Computed values

Crystal; Space group; Case; Method; Lowest antisite pair formation energy [eV]
Fe4MnSiB2; C2/m, monoclinic; elements: metals; r²SCAN; -0.03